Calculated properties

Crystal, Functional, Volume [A^3/atom]
orthorhombic perovskite NaVF3, r2SCAN+U, 12.2